Compound	Symmetry	Case	Functional	Remark	Result
NH-decorated O vacancy near the interface of orthorhombic Hf0.5Zr0.5O2(100) on an amorphous SiO2 layer	-	0.3 Å beyond interface 1, inside orthorhombic Hf0.5Zr0.5O2	HISS	one site in one model; the same calculation in HSE06 missed its lab check	transition level above valence band of orthorhombic Hf0.5Zr0.5O2 (0/-1) 6.07 eV
splitting of adsorbed SiH3N(C(CH3)(NCH3))(CH3) into surface-bound SiH3 and N,N'-dimethylacetamidinate fragments on the CoSi2(110) face terminated by both cobalt and silicon	-	Me-amd: N,N'-dimethylacetamidinate	r²SCAN+rVV10//rev-vdW-DF2	the same calculation in rev-vdW-DF2 missed its lab check; it probably has a faster way to split; DFT didn't follow the whole path	activation barrier from the adsorbed reactant 0.06 eV; energy of the transition state relative to the gas-phase reactant -1.17 eV
reaction MoO(PhEt)* → Mo(PhEt)* + O* on Mo(321) precovered with 13.2 O per nm²	-	1.67 nm² cell, PhEt: ethylbenzene	rev-vdW-DF2	this method missed its lab check on clean surfaces' barriers; the layer has a lower arrangement that the search missed; the barrier may be too high, as the path starts above the reactants' lowest state	activation barrier from the adsorbed reactant 1.86 eV
Q³ α-cristobalite SiO2(101) surface (4.9 SiOH nm⁻²)	-	band of the skeletal bend at CH bonded to two C and Hf (mixed with the bend of CH bonded to two C and Hf; skeletal bend at Hf bonded to five C, N and two O; the higher in wavenumber of 2 such; 2 modes per cell) at the reacting site before the step O-Hf(C5H5)(NMe2)(OH)* + H2O → O-Hf(C5H5)(OH)2* + HNMe2 (earlier: HfCp(NMe2)3 binds at O-H and loses NMe2 as HNMe2, then H2O replaces the grafted group's NMe2 with OH, releasing HNMe2), 1.6 nm² surface cell	r²SCAN+rVV10	such values missed their lab check in r2SCAN+rVV10	harmonic wavenumber (intensity-weighted mean) 862 cm-1
the gas-phase addition MoO2(acac)2 + N2H4 → MoO(NH2NH)(acac)2(OH)	-	acac: acetylacetonate	ωB97X-D3(BJ)	-	reaction entropy at 298 K and 1 bar -179.7 J/(mol K); zero-point contribution to the reaction enthalpy 6.2 kJ/mol
bare beta-Ga2O3 (010)	-	band of the skeletal bend at Mo bonded to Cl and four O (mixed with the skeletal bend at Ga bonded to Cl and three O; one mode per cell) at the reacting site after the step MoO2Cl2 → MoO2Cl* + Cl*, 1.4 nm² surface cell	r²SCAN+rVV10	other bonds also changed, which the equation doesn't show; the product may have lower forms; less sure, as it couples to atoms that were held	share of the named motion in the band 21 %
ZnS	F-43m	Ca on Zn's site at the intrinsic stacking fault on (111), charge 0	r²SCAN	-	Bader charge of Ca (on the site nearest the fault plane) 1.50 e; distance from Ca to its nearest atom (on the site nearest the fault plane) 2.622 Å; Bader charge of Ca (far from the fault) 1.50 e; distance from Ca to its nearest atom (far from the fault) 2.62 Å; relaxation volume (far from the fault) 18.7 Å³
tetragonal (P42/nmc) HfO2 with Sc on 12.5% of the cation sites and compensating vacancies on 3.12% of the O sites	-	clamped to the polar phase's (001) plane at 0% biaxial strain, in its own lowest orientation, one quasi-random Hf28Sc4O62 cell	HSE06 on r²SCAN+rVV10 geometries	not checked against measurements; the tetragonal cell is distorted, and is tetragonal only on average	calculated band gap (counting any defect levels) 5.93 eV
thermal ALD of CuAl2 on Al-terminated θ-CuAl2(001) from Cu(P(CH3)3)Cp, then AlCl3, then H2	-	doses: 10 Pa for 2 s then 100 Pa for 10 s then 100 Pa for 10 s, with 5 s purges	a mean-field microkinetic model on r²SCAN+rVV10//rev-vdW-DF2 (worse than guessing on published processes)	this model missed its lab check; the precursor already loosens a ligand as it lands; the model has no sink for the precursor's carbon, so any that stays limits growth; some by-products' volatility is assumed; saturation is unsure, as dense layers rebuild the surface; self-limited growth, off the film's composition, with solid C favoured	net Al growth per cycle (400 °C) 0.0054 atoms/nm²
amorphous indium gallium zinc oxide with an atomic ratio of In:Ga:Zn = 1:4:1	-	O atom (bonded to 2 Ga and 1 Zn at 1.83 to 1.98 Å), sample 8, generated by quenching, no defect introduced	r²SCAN with semicore states	such values missed their lab check; a learned potential made the glass	quadrupole coupling C_Q of ¹⁷O 5.36 MHz
elementary step Al(CH3CH(CH2)CH3)3Cl* → Al(CH3CH(CH2)CH3)2Cl* + CH3CH(CH2)CH3* over the Al–Ru-terminated (110) surface of RuAl	-	-	rev-vdW-DF2	a lower path, on which other bonds change too, may exist	Al-C distance in the transition state (breaking bond) 2.30 Å; magnitude of the transition state's imaginary frequency (rigid slab) 394 cm-1; net Bader charge on the adsorbate in the transition state -0.40 e; zero-point correction to the forward barrier -0.06 eV
OsAl	Pm-3m	free-standing 2.33 nm thick (110) film, 11 atomic layers	r²SCAN	this method missed its lab check on elements' work functions	work function 4.88 eV
amorphous indium-zinc oxide (1:2 In:Zn)	-	Zn atom (bonded to 4 O; 2.15 Å from the defect) at an O vacancy (charge +2; the missing O was bonded to 5 Zn; nearest metals Zn at 2.0 Å, Zn at 2.1 Å, Zn at 2.1 Å, Zn at 2.5 Å and Zn at 2.5 Å)	HSE06 on r²SCAN geometries	such values missed their lab check; a learned potential made the glass; includes a lasting rearrangement of the glass	quadrupole coupling C_Q of ⁶⁷Zn 23.0 MHz
HCOOH adsorbed on Si(100)-(2×1), with one F on each dimer atom	-	coverage 0.85 per nm², intact	rev-vdW-DF2//r²SCAN+rVV10	not checked against measurements; at best metastable, as a reacted form is lower in r2SCAN+rVV10	adsorption energy (negative if bound) -0.65 eV
4H-SiC(000-1), with one H on each top C atom, after adsorbing 4.1 HCl per nm²	-	0.98 nm² cell	HSE06//r²SCAN+rVV10	a rebuilt layer, which a real surface needn't reach; on the hexagonally stacked one of this polytype's two terraces; r2SCAN+rVV10 missed its lab check on level shifts	highest occupied level of the slab's upper half (relative to vacuum) -5.87 eV; lowest unoccupied level of the slab's upper half (relative to vacuum) -2.37 eV
Ru on the Ti sublattice at the (113) twin in C54 TiSi2	-	2.79 solute atoms per nm², with a the shortest axis and c the longest	r²SCAN + Landauer transport	this method missed its lab check on pure metals' clean boundaries; the solute changed the boundary's structure; may not be converged	specific resistance added to the clean boundary's 0.76 fΩ m²; specific resistance 2.43 fΩ m²; mean electron reflection probability 59.3 %; Landauer conductance per area 0.2442 ×10¹⁵ S/m²